formula & symmetry & method & bulk modulus K [GPa] \\
\hline
ordered Hf$_{0.5}$Zr$_{0.5}$IrCoTl & P$\bar{4}$m2 & DFT (PBEsol) & 185 \\